DFT results

- BeAg2SnTe3S in No. 1: LDA formation energy -0.22 eV per atom
- CaCu5-type YCo5: PBEsol formation energy -0.09 eV per atom
- Sn2ZrS4Te2 in No. 164: SCAN density of states within about 0.2 eV of the Fermi level 0.263 states/eV per atom
- MnS in P63/mmc: r2SCAN (remark: not the ground state) magnetic moment 2.50 μB per atom